Calculated properties

SrCa3Zn2 (P4mm) by PET-MAD-S 1.6 (machine-learned potential) → enthalpy of formation -0.15 eV/atom